DFT results

## reaction Mo((CH3)3CN)2(N(CH3)2)(NH)* + H* → Mo((CH3)3CN)2(NH)* + HN(CH3)2* on Mo/N-terminated β-Mo2N(001)
rev-vdW-DF2 results
remark: this method missed its lab check; the program warned about an electronic state; the saddle is only one stage's, and another may be higher; DFT didn't follow the whole path
E$_{TS}$ − E$_{IS}$, with the reactants adsorbed separately as the initial state: 1.64 eV

## BF$_{3}$ on Si(111) terminated by one H atom per surface Si atom, coverage 0.87 × 10¹⁴ cm⁻², molecular state
r2SCAN+rVV10 results
smallest interatomic distance between non-bonded adsorbate B and surface H atoms: 2.36 Å
largest change in d(B–F) from the free to the adsorbed molecule: 0.003 Å

## RhCl(CO)$_{2}$(a) → RhCl(CO)(a) + CO(a) on chlorine-precovered rhodium (111) at 6.0 Cl nm⁻², surface cell area 1.01 nm²
harmonic transition-state theory on rev-vdW-DF2 results
remark: this method missed its lab check on clean surfaces' barriers; an adsorbed state may be short-lived; may be too fast, as any rise to the separated fragments isn't counted
log₁₀ of the forward rate constant k$_{f}$ (s⁻¹) at 200 °C: 7.7
log₁₀ of the forward rate constant k$_{f}$ (s⁻¹) at 300 °C: 8.6
log₁₀ of the forward rate constant k$_{f}$ (s⁻¹) at 400 °C: 9.2

## amorphous InGaZnO4, O atom (bonded to 1 In, 1 Ga and 2 Zn; 2.87 Å from the defect) at interstitial H (charge +1; as a hydroxyl; nearest metals Zn at 2.5 Å, Zn at 2.5 Å, In at 2.6 Å, Zn at 2.7 Å and Ga at 3.1 Å)
r²SCAN results
remark: not checked against measurements; a learned potential made the glass; includes a lasting rearrangement of the glass; without the cell's charged background, about 0.2 eV higher per unit of positive charge; with the core hole its sign may differ
initial-state ΔBE(O 1s) vs. the O mean in the defect-free film: 0.13 eV
initial-state O 1s core-level shift (CLS) from the same atom's binding energy in the pristine structure: 0.00 eV

## OH-terminated amorphous SiO$_{2}$ (4.1 OH nm⁻²), etch step (*O)2SiCl2 + HCl(g) + H2O(g) → (*O)SiCl3 + *OH + H2O(g) (HCl breaking the Si-O back bond, with H2O as the proton's relay; once the site has reacted with 1 HCl), fourfold-coordinated Si, initially 1.60/1.61 Å from its O neighbors and 2.02/2.04 Å from its Cl neighbors, 1.61 Å bond dissociates, 1.45 nm² simulation cell
transition-state theory on rev-vdW-DF2//r2SCAN+rVV10 results
remark: r2SCAN+rVV10 missed its lab check on barriers; one patch of a glass that a learned potential made; one site of one small amorphous model; the products lie above the transition state; the surface is metastable, as it has a lower form
log10 of the rate constant in s⁻¹ for passage from the adsorbed state through the TS at 25 °C: -4.7
log10 of the rate constant in s⁻¹ for passage from the adsorbed state through the TS at 250 °C: 2.4
log10 of the rate constant in s⁻¹ for passage from the adsorbed state through the TS at 600 °C: 6.0

## T-phase (P42/nmc) HfO$_{2}$ (100) film with 8 layers of metal ions and vacuum on both sides, indexing cell 3.6 Å × 3.6 Å × 5.2 Å, H$_{2}$O uptake of 1 per 37 Å² per side
r2SCAN+rVV10 results
remark: not checked against measurements; it may have no barrier to the lower form; only metastable
in-plane polar displacement of cations relative to anions at the film centre (magnitude): 0.024 Å
magnitude of the out-of-plane cation–anion polar displacement at the film center: 0.003 Å

## dissociation of adsorbed CH$_{3}$C(CH)N into adsorbed CH$_{2}$C(CH)N and H on Mo(111)
rev-vdW-DF2 results
C-H separation at the saddle point for the dissociating bond: 1.66 Å
absolute value of the transition-state imaginary frequency, frozen slab: 941 cm^-1
total net Bader charge of the adsorbed species in the TS geometry: -1.80 e
zero-point energy contribution to the forward activation barrier: -0.15 eV

## acid dissociation [CrF$_{2}$(H$_{2}$O)$_{4}$]⁺ ⇌ [CrF$_{2}$(OH)(H$_{2}$O)$_{3}$] + H⁺ in water
ωB97M-V/SMD//B3LYP-D4 with 12 explicit outer waters results
remark: this method missed its lab check; the method's mean absolute error on like measurements is 1.6 log units
acid dissociation constant (pKa) at 25 °C: 3.0
standard Gibbs free energy change for the reaction at 25 °C: 17.1 kJ/mol

## decomposition of chemisorbed or physisorbed HCN to surface-bound CH and N on Al/Ni-terminated NiAl(110)
harmonic transition-state theory on rev-vdW-DF2 results
remark: this method missed its lab check on barriers
log₁₀ of the forward rate constant k$_{f}$ (s⁻¹) at 200 °C: -0.7
log₁₀ of the forward rate constant k$_{f}$ (s⁻¹) at 300 °C: 1.7
log₁₀ of the forward rate constant k$_{f}$ (s⁻¹) at 400 °C: 3.3
log₁₀(k_−1/s⁻¹), reverse step, per site with θ = 1 for each reacting adsorbate, T = 300 °C: 0.4
log10 of the reactive sticking probability at 300 °C: -4.8

## gas-phase fragmentation reaction [RuCl2(CO)2]⁺ → [CO]⁺ + RuCl2(CO)
ωB97M-V//ωB97X-D3(BJ) results
remark: not checked against measurements; a ground state's spin is unsure
D(0 K): 6.22 eV

## aluminium arsenide (AlAs), interstitial H atom (H$_{i}$), charge +1, atom: As with 1 H at 1.54 Å and 3 Al at 2.48 Å, 1.5 Å from the defect
r2SCAN ΔSCF results
remark: such values missed their lab check
As 3d XPS chemical shift relative to the defect-free host: 1.23 eV
initial-state contribution to the As 3d core-level shift relative to the perfect crystal: 1.20 eV
screening contribution to the As 3d binding-energy shift with respect to the pristine crystal: 0.03 eV

## non-crystalline AlN, reaction Al-N + H2 → Al-H + H-N of one molecule with one Al-N bond, at one 1.9 Å bond picked as typical, with the attacked Al bonded to 4 N, and the leaving N to 4 Al at angles of 112°, 116° and 121° to the bond, in the product
r2SCAN+rVV10 results
remark: a learned potential made the glass; other bonds change too; the attacked bond doesn't fully break
Al···N separation of the attacked centre and the leaving atom: 2.05 Å
distance of the molecule's attacking hydrogen atom from the attacked aluminum atom: 1.78 Å
d(H_attacking–H_transferred): 3.29 Å
distance between the leaving-group nitrogen and the transferring hydrogen: 1.03 Å